rhombohedral Mg₂ScTaO₆ (R3) by PBEsol -> mean electron effective mass 1.72 electron masses
cubic Cu₆SnWSe₈ (F4̄3m) by r2SCAN -> mean electron effective mass 0.10 electron masses
YScAl2N4 (I-4m2) by SCAN (remark: doubtful) -> mean electron effective mass 0.39 electron masses
orthorhombic CsHg₂AlTe₄ (I222) by PBEsol -> mean electron effective mass 0.22 electron masses
monoclinic In₄AsP₃S₈Se₈ (C2) by r2SCAN -> mean electron effective mass 1.21 electron masses
triclinic C₇H₁₀Se₅ (P1) by HSE06 (remark: doubtful) -> mean electron effective mass 3.38 electron masses
cubic BaSiCl₆ (Fm3̄m) by HSEsol+SOC -> mean electron effective mass 0.55 electron masses
rhombohedral Mg₂Zn₅S₅Se₂ (R3m) by r2SCAN -> mean electron effective mass 0.20 electron masses
triclinic C₁₈H₁₂N₄ (P1̄), under 1 GPa pressure by LDA -> mean electron effective mass 1.13 electron masses
triclinic BaSbH (P1), -1.5% biaxial strain parallel to (010) by PBEsol (remark: doubtful: the gap is so narrow that the bands may be inverted) -> mean electron effective mass 0.17 electron masses
monoclinic C₈H₆S₂ (P2₁/c) by HSE06+D3 (remark: doubtful) -> mean electron effective mass 2.62 electron masses
monoclinic C₄H₄Cl₂HgN₂O (P2₁/c) by HSE06+D3 (remark: doubtful: two programs disagree under rVV10) -> mean electron effective mass 2.57 electron masses